Calculated properties

crystal; symmetry; system; theory; result
Fe9AlGa2; Immm; -; LDA; "density of states within about 0.4 eV of the Fermi level 1.155 states/eV per atom; spin polarisation near the Fermi level -8.58 %; largest spin moment on one atom 2.266 μB"
YZr3Al8; P3m1; titanium atom occupying a zirconium lattice site (Ti_Zr) (next to 12 Al, 3 Y and 1 Zr), 16.7% Ti; GGA-PBEsol; density of states within about 0.4 eV of the Fermi level 0.446 states/eV per atom
V15Co; Cmmm; neutral vacant vanadium site (Va_V) (site 2 of 7), 32-atom cell; LDA; density of states within about 0.4 eV of the Fermi level 1.494 states/eV per atom
La3HfBi5; P63/mcm; -; HISS; density of states within about 0.4 eV of the Fermi level 0.238 states/eV per atom
CuBSe2; C2/m; iodine atom occupying a selenium lattice site (I_Se) (3-fold site), 1 in 16; r²SCAN; density of states within about 0.4 eV of the Fermi level 0.253 states/eV per atom
Hf3S2SeTe3; Cm; -; HSE06+D3(BJ); density of states within about 0.4 eV of the Fermi level 0.079 states/eV per atom
ZrVGe; I4/mmm; -; r2SCAN+SOC; density of states within about 0.4 eV of the Fermi level 0.561 states/eV per atom
Ta2NbN3; P-6; lead atom occupying a niobium lattice site (Pb_Nb), 1 in 6; GGA-PBEsol; density of states within about 0.4 eV of the Fermi level 0.188 states/eV per atom